Simulation summary

| formula | symmetry | system | method | remark | result |
|---|---|---|---|---|---|
| hexagonal MoRu4 | P-6m2 | Co substitutional on Ru (Co_Ru) (site 3 of 5), Co doping level: 12.5% | DFT-LDA | doubtful | net spin moment of the cell 0.964 μB |
| marcasite-type RuSb2 | Pnnm | neutral Ru-on-Sb antisite, 24-atom cell | r2SCAN meta-GGA | - | net spin moment of the cell 1 μB; largest spin moment on one atom 0.912 μB |
| T2-MgAl2C2 | P-3m1 | Sn substitutional on Al (Sn_Al), on 1 of 12 sublattice sites | DFT (PBEsol) | doubtful | net spin moment of the cell 0.114 μB; largest spin moment on one atom 0.005 μB |
| stannite Cu2ZnGeSe4 | I-42m | Mn substituting for Cu, 1 in 8 | DFT (PBEsol) | doubtful: the moment doesn't fit the electron count, so bands are partly filled on this k-mesh | net spin moment of the cell 4.432 μB; largest spin moment on one atom 3.962 μB |
| galaxite (manganese aluminate) | - | neutral Mn vacancy defect (Vac_Mn), periodic cell with 56 atoms | r2SCAN meta-GGA | doubtful: the moment doesn't fit the electron count, so bands are partly filled on this k-mesh | net spin moment of the cell 5.129 μB; largest spin moment on one atom 3.824 μB |
| trigonal HfZrSn2S8 | P3m1 | neutral interstitial H atom (H_i), periodic cell with 36 atoms | DFT (PBE) | doubtful | net spin moment of the cell 0.000 μB; largest spin moment on one atom 0.000 μB |
| cubic K2TaNbO6 | Fm-3m | neutral Ta vacancy defect (Vac_Ta), periodic cell with 40 atoms | r2SCAN meta-GGA | - | net spin moment of the cell 4.996 μB; largest spin moment on one atom 0.521 μB |
| monoclinic GeSi2N4 | Pm | neutral N vacancy defect (Vac_N) (site 7 of 8), periodic cell with 28 atoms | DFT (PBE) | doubtful | net spin moment of the cell 0.500 μB; largest spin moment on one atom 0.244 μB |
| scheelite calcium tungstate | - | neutral interstitial H atom (H_i), periodic cell with 24 atoms | DFT (PBE) | - | net spin moment of the cell 1 μB; largest spin moment on one atom 0.666 μB |
| trigonal MgZn5S3Se3 | P3m1 | neutral Zn vacancy defect (Vac_Zn) (site 4 of 5), periodic cell with 36 atoms | r2SCAN+D3(BJ) | doubtful: the moment doesn't fit the electron count, so bands are partly filled on this k-mesh | net spin moment of the cell 0.717 μB; largest spin moment on one atom 0.068 μB |
| antifluorite rubidium sulfide | - | neutral Rb vacancy defect (Vac_Rb), periodic cell with 24 atoms | AM05 | - | net spin moment of the cell 0.998 μB; largest spin moment on one atom 0.137 μB |
| CuGaI4 | I-4 | Sn substituting for Ga, 1 in 5 | DFT (PBE) | - | net spin moment of the cell 1 μB; largest spin moment on one atom 0.103 μB |
| pyrite iron disulfide | Pa-3 | neutral Fe vacancy defect (Vac_Fe), periodic cell with 24 atoms | RPBE | - | net spin moment of the cell 1.988 μB; largest spin moment on one atom 0.302 μB |
| tetragonal ordered Hf0.5Zr0.5O2 | I41/a | Cu substitutional on Hf (Cu_Hf), on 1 of 4 sublattice sites | PBE+U | - | net spin moment of the cell 1 μB; largest spin moment on one atom 0.354 μB |
| trigonal Mg2HgS2Se | P3m1 | Bi substitutional on Se (Bi_Se), on 1 of 4 sublattice sites | DFT (PBEsol) | doubtful: the moment doesn't fit the electron count, so bands are partly filled on this k-mesh | net spin moment of the cell 0.555 μB; largest spin moment on one atom 0.128 μB |
| tetragonal ordered Ge0.5Si2.5N4 | I-4 | Al substitutional on Si (Al_Si) (site 2 of 2), on 1 of 10 sublattice sites | r2SCAN meta-GGA | - | net spin moment of the cell 1 μB; largest spin moment on one atom 0.070 μB |
| cubic zinc oxide | F-43m | N substitutional on O (N_O), N doping level: 6.25% | WC | doubtful | net spin moment of the cell 0.001 μB; largest spin moment on one atom 0.000 μB |
| Pb3ZrTi2O9 | P4mm | Bi substituting for Pb (site 3 of 3), 1 in 6 | r2SCAN meta-GGA | doubtful | net spin moment of the cell 0.250 μB; largest spin moment on one atom 0.059 μB |
| monoclinic Na2Cu2TeO6 | C2/m | neutral Cu vacancy defect (Vac_Cu), periodic cell with 33 atoms | DFT (PBE) | - | net spin moment of the cell 1 μB; largest spin moment on one atom 0.539 μB |
| sinoite (disilicon dinitride oxide) | - | neutral Si vacancy defect (Vac_Si), periodic cell with 30 atoms | DFT (PBEsol) | - | net spin moment of the cell 4.001 μB; largest spin moment on one atom 0.613 μB |
| rhombohedral Zr3Si3N8 | R3 | neutral interstitial N (N_i), periodic cell with 28 atoms | mBJ | doubtful | net spin moment of the cell 1 μB |
| cubic boron phosphide | - | neutral B-on-P antisite (B_P), periodic cell with 54 atoms | DFT (PBEsol) | doubtful | net spin moment of the cell 0.132 μB; largest spin moment on one atom 0.011 μB |
| monoclinic ZrO2 | P21/c | N substituting for O (4-fold site), 12.5% N | RPBE | - | net spin moment of the cell 1 μB; largest spin moment on one atom 0.570 μB |
| Sb2S3 | - | I substituting for S (6-fold site) in a sheet, under -0.5% of biaxial strain in its plane, 16.7% I | HSEsol | doubtful | net spin moment of the cell 0.000 μB; largest spin moment on one atom 0.000 μB |
| TiGeO4 | Cmmm | neutral Ge vacancy, 24-atom cell | DFT-LDA | - | net spin moment of the cell 3.999 μB; largest spin moment on one atom 1.033 μB |
| monoclinic CrPb2O5 | C2/m | neutral O vacancy defect (Vac_O) (site 3 of 4), periodic cell with 32 atoms | DFT (PBEsol) | doubtful: it relaxed to a cell whose proportions differ from the given one's by over 8% | net spin moment of the cell 2 μB; largest spin moment on one atom 0.736 μB |
| monoclinic lanthanum oxide | C2/m | Ba substitutional on La (Ba_La), 16.7% Ba doping, -4.5% biaxial strain in the (11-20) plane | r2SCAN+D3(BJ)-ATM | - | net spin moment of the cell 1 μB; largest spin moment on one atom 0.580 μB |
| tetragonal AlPS2Se2 | P-4 | neutral P vacancy defect (Vac_P), periodic cell with 24 atoms | PBE0 | doubtful | net spin moment of the cell 1 μB |
| Mg2Zn3O5 | Imm2 | Fe substituting for Zn (site 2 of 2), 1 in 9 | DFT (PBEsol) | doubtful: the moment doesn't fit the electron count, so bands are partly filled on this k-mesh | net spin moment of the cell 4.297 μB; largest spin moment on one atom 3.591 μB |
| trigonal SnPtS2Se2 | P3m1 | Al substitutional on Sn (Al_Sn), on 1 of 4 sublattice sites | PBE+D3(BJ) | doubtful | net spin moment of the cell 0.441 μB; largest spin moment on one atom 0.032 μB |
| demicheleite-(Cl) (bismuth sulfochloride) | - | neutral Cl vacancy defect (Vac_Cl), periodic cell with 24 atoms | r2SCAN meta-GGA | doubtful | net spin moment of the cell 0.920 μB |
| α-Si3N4 | P31c | C substituting for N (site 2 of 4), 1 in 16 | DFT (PBE) | doubtful | net spin moment of the cell 0.500 μB; largest spin moment on one atom 0.116 μB |